Computed values

At the DFT-r2SCAN level, a Ga atom (bonded to 4 O; 3.44 Å from the defect) at an O vacancy (charge 0; the missing O was bonded to 2 In and 1 Ga; nearest metals Ga at 1.5 Å, In at 1.8 Å, In at 2.4 Å, Zn at 3.2 Å and Zn at 3.2 Å) in amorphous InGaZnO$_{4}$ quenched at 3 K/ps (remark: not checked against measurements; a learned potential made the glass; with the core hole its sign may differ) shows an initial-state chemical shift of the Ga 1s binding energy from its mean in the defect-free film of 0.37 eV and a Ga 1s binding energy shift in the initial-state approximation, relative to the same atom without the defect of 0.12 eV.
At the binary-encounter-Bethe (BEB) theory on Hartree-Fock orbitals with an ωB97M-V threshold level, gaseous Cu(dmap) (name: (1-dimethylamino-2-propoxo)copper) (remark: not checked against measurements; its ionization threshold is unsure; Hartree-Fock's electronic state may differ from DFT's) shows a rate coefficient for ionization by electron impact (Maxwell–Boltzmann distribution, k_BT_e = 2 eV) of 5.7e-16 m³/s, a rate coefficient for ionization by electron impact (Maxwell–Boltzmann distribution, k_BT_e = 3 eV) of 3.6e-15 m³/s, a rate coefficient for ionization by electron impact (Maxwell–Boltzmann distribution, k_BT_e = 5 eV) of 2.2e-14 m³/s and a rate coefficient for ionization by electron impact (Maxwell–Boltzmann distribution, k_BT_e = 10 eV) of 1.1e-13 m³/s.
According to r²SCAN molecular dynamics, the recoil ejection of SiF from the surface of Si(100)-(2×1):Cl surface (one Cl per dimer atom) after substitution of F for Cl at 6.8 sites/nm² (kick along the outward normal to the group SiF as a whole, which has 3 Si-Si bonds to the surface and whose Si lies 1.51 Å below the highest atom, 1.18 nm² cell at 0 K) (remark: this method missed its lab check on differences between elements' cohesive energies; the threshold for a recoil of one of its atoms alone could be quite different) has a threshold recoil energy of 8.19 eV and a recoil-threshold to frozen-atom-removal energy ratio of 1.32.
According to rev-vdW-DF2, bond cleavage in MoNF$_{5}$* yielding MoNF$_{4}$* and F* on the Mo/N-terminated (001) facet of β-phase Mo$_{2}$N has a transition-state Mo–F bond length for the bond being broken of 2.78 Å, a ν‡ (magnitude of the imaginary frequency, fixed slab) of 163 1/cm, a Q$_{ads}$^TS (Bader, net) of -2.81 e and a ZPE correction to the forward barrier of -0.02 eV.
At the r²SCAN on HSE06 geometries level, Hf-site Ti (TiHf) in monoclinic ordered Hf$_{0.5}$Zr$_{0.5}$O$_{2}$ (Pc) (polar orthorhombic phase, Hf and Zr in alternate (001) planes, charge +1, spin 1/2, about C1 symmetry, nucleus: Ti with 7 O at 1.89 to 2.30 Å, part of the defect, 2.14 Å from the atom with the most spin) (remark: not checked against measurements; a lower, rearranged state exists) shows a C$_{Q}$(⁴⁷Ti) of 33.2 MHz.
At the r²SCAN+rVV10//rev-vdW-DF2 level, additional H adatom on Mo(110) already carrying 4.6 H atoms/nm² (1.75 nm² cell) (remark: the same calculation in rev-vdW-DF2 missed its lab check on clean surfaces; the clean surface's cell may differ in width) shows a ΔΔE_ads vs. clean surface (positive = weaker binding) of -0.04 eV.
At the DFT-r2SCAN level, a Zn atom (bonded to 3 O; to 4 O without the defect; 1.62 Å from the defect) at an O vacancy (charge 0; the missing O was bonded to 1 Ga and 3 Zn; nearest metals Ga at 1.6 Å, Zn at 1.6 Å, Zn at 1.9 Å, Zn at 2.5 Å and Zn at 3.3 Å) in amorphous In-Ga-Zn oxide (In:Ga:Zn = 1:3:6) (remark: such values missed their lab check; a learned potential made the glass) shows a ⁶⁷Zn quadrupole coupling C_Q (eQV_zz/h) of 14.4 MHz and an electric-field-gradient (EFG) asymmetry η of 0.54.
At the PBE0-D3(BJ)/SMD//B3LYP-D4 level, the aqueous cleavage of the Si-O bond of Si(CH2SiH3)(OH)2-OSiH3 (a cluster model of a low-k film or a silane's monolayer) by HF2⁻ (3 further explicit waters, etchant at 1 mol/L, associative path) (remark: this method missed its lab check; the change with temperature is unreliable; a lower path may exist) shows a decadic logarithm of the Eyring–Polanyi rate per bond in s⁻¹ at 80 °C with etchant at 1 mol dm⁻³ of -0.4.
According to ωB97M-V/C-PCM//B3LYP-D4, the aqueous cleavage of the Si-O bond of Si(C3H7)(OH)2-OSiH3 (a cluster model of a low-k film or a silane's monolayer) by F⁻ (3 further explicit waters, etchant at 1 mol/L, associative path) (remark: this method missed its lab check) has a ΔG(separated reactants → reactant complex) at 25 °C of 16.7 kJ mol⁻¹, an activation free energy from the separated reactants to the first transition state (Si–F bond formation) at 25 °C of 56.8 kJ mol⁻¹, a ΔG of the adduct intermediate with respect to the separate reactants at 25 °C of 40.7 kJ mol⁻¹, a ΔG of TS2 vs. separated reactants (Si–O cleavage, 25 °C) of 62.8 kJ mol⁻¹ and a relative free energy of the product complex (PC) at 25 °C, with the sum of the isolated reactants set to zero of 30.5 kJ mol⁻¹.
At the DFT-r2SCAN level, an In atom (bonded to 5 O; 3.41 Å from the defect) at interstitial H (charge -1; as H on metal; nearest metals Ga at 1.7 Å, Zn at 2.0 Å, Zn at 2.4 Å, Zn at 2.8 Å and Zn at 3.2 Å) in non-crystalline In–Ga–Zn oxide with [In]:[Ga]:[Zn] = 2:1:3 (remark: not checked against measurements; a learned potential made the glass; usually not the lowest form at this charge; without the cell's charged background, about 0.2 eV higher per unit of positive charge; with the core hole its sign may differ) shows an initial-state chemical shift of the In 1s binding energy from its mean in the defect-free film of -0.48 eV and an In 1s binding energy shift in the initial-state approximation, relative to the same atom without the defect of 0.13 eV.
According to r²SCAN with HSE06 band edges, N-site O (ON) in beta-Si$_{3}$N$_{4}$ (P6$_{3}$/m) (on the 2c site with 3 Si neighbours at a mean 1.73 Å, in the growth that favours it most, with chemical potentials relative to the elements of -4.66 eV for O and -2.23 eV for N) (remark: not checked against measurements) has a formation energy (charge +1, Fermi level at VBM) of -1.46 eV, a formation energy (charge 0, Fermi level at VBM) of 2.67 eV, a formation energy (charge -1, Fermi level at VBM) of 6.54 eV and a formation energy ΔE$_{f}$ with the Fermi level at the center of the bandgap of 1.43 eV.
At the DFT-HSE06 level, V_OH defect (one H inside an O vacancy) in a-In-Ga-Zn-O with In:Ga:Zn = 1:3:2 (remark: a learned potential made the glass; not checked against measurements) shows a σ(E$_{m}$,min) over sites, metal-bound H → OH, q = +1 of 0.21 eV and a std. dev. of the lowest single-hop energy barrier over sites, H migration among metal sites, charge state +1 of 0.81 eV.
At the DFT-r2SCAN level, an O atom (bonded to 2 In and 2 Ga; 3.53 Å from the defect) at interstitial H (charge -1; as a hydroxyl; nearest metals In at 2.4 Å, In at 2.5 Å, In at 2.6 Å, Ga at 2.9 Å and In at 2.9 Å) in amorphous In-Ga oxide (In:Ga = 3:1) (remark: not checked against measurements; a learned potential made the glass; it may ionize in a larger cell; metals trap two of the electrons, and in HSE06 such forms are almost never as stable as charge +1; without the cell's charged background, about 0.2 eV higher per unit of positive charge; with the core hole its sign may differ) shows an initial-state chemical shift of the O 1s binding energy from its mean in the defect-free film of 0.56 eV and an O 1s binding energy shift in the initial-state approximation, relative to the same atom without the defect of 0.14 eV.
At the HSE06-D3(BJ)//r²SCAN+rVV10 level, the reaction Al(CO)* + 3 F* → Al vacancy + AlF3(CO)(g) at a top Al atom (originally bonded to 5 F) on α-AlF3(01-12) at its fivefold site (1.92 nm² cell) (remark: not checked against measurements) shows an E$_{des}$ of the etch product of 5.44 eV.
At the DFT-r2SCAN level, tetragonal MoSi$_{2}$ (I4/mmm) (C11b structure, in uniaxial strain normal to (110), lateral lattice held) (remark: past the first instability in r2SCAN) shows a bond distance r_Mo–Si (bond with the largest elongation, ε$_{tensile}$ = 12%) of 2.842 Å, a bond distance r_Mo–Si (bond with the largest elongation, ε$_{tensile}$ = 15%) of 2.902 Å, a bond distance r_Mo–Si (bond with the largest elongation, ε$_{tensile}$ = 18%) of 2.964 Å, a bond distance r_Mo–Si (bond with the largest elongation, ε$_{tensile}$ = 21%) of 3.025 Å, a bond distance r_Mo–Si (bond with the largest elongation, ε$_{tensile}$ = 24%) of 3.087 Å and a bond distance r_Mo–Si (bond with the largest elongation, ε$_{tensile}$ = 27%) of 3.149 Å.
At the r²SCAN with a full core hole level, an O atom (neighbours Ga at 1.88 Å (which has 4 O), Zn at 2.17 Å (4 O), In at 2.20 Å (6 O), In at 2.23 Å (5 O); 2.69 Å from the defect) at an O vacancy (charge +2; the missing O was bonded to 3 In and 1 Ga; nearest metals Ga at 2.1 Å, In at 2.5 Å, In at 2.5 Å, In at 2.7 Å and In at 3.3 Å) in non-crystalline In–Ga–Zn oxide with [In]:[Ga]:[Zn] = 3:1:1 (1 eV broadening, energy scale calibrated to ZnO's measured peak) (remark: not checked against measurements; a learned potential made the glass) shows an O K-edge absorption cross section at the 1st of 3 peaks of 1.00 Mb, a σ$_{peak}$ (O K-edge, 2nd of 3 peaks) of 0.80 Mb and an O K-edge XANES peak cross-section (peak 3 of 3) of 0.40 Mb.